DFT results

formula  system  functional  remark  core-level Hf 4f7/2 binding energy (from the vacuum level of the adsorbate-free surface, calibrated to one measured line) [eV]
hydroxylated m-HfO2(-111) termination (per nm²: 2.3 terminal OH, 2.3 μ-OH, 2.3 H2O)  surface Hf atom (bonded to 7 O, and to F of the adsorbate; 2.4 Å below the adsorbate-free surface's top heavy atom) beside intact adsorbed MoF6, surface coverage 0.76 nm⁻²  r2SCAN ΔSCF on r2SCAN+rVV10 geometries  its lab check passed, but had no case like this; its calibration, in a metal, may not carry over; a bond of the surface opens; less sure for a transition metal in a compound  21.37